Computed values

- bare a-InGaZnO₄, band of the symmetric C-H stretch of CH3 bonded to Al (the higher in wavenumber of 2 such; one mode per cell) at the reacting site before the step AlMe2* → AlMe* + Me* (earlier: AlMe3 monomer dissociates at its bond to Me), 1.2 nm² cell: PBEsol (remark: not checked against measurements; one small patch, and a learned potential made the glass) out-of-plane IR intensity per cell 4.4 km/mol
- α-alumina, (C_{O}–Cuᵢ) defect complex, charge +1, spin 1, about C1 symmetry, nucleus: O with 4 Al at 1.92 to 2.07 Å and 1 Cu at 2.10 Å, 2.8 Å from the atom with the most spin: r2SCAN on HSE06 geometries (remark: in a test radical the isotropic part was over 25% off the all-electron value) isotropic ¹⁷O HFCC -20.6 MHz, ¹⁷O dipolar hyperfine coupling T (A∥ = a_iso + 2T) -4.90 MHz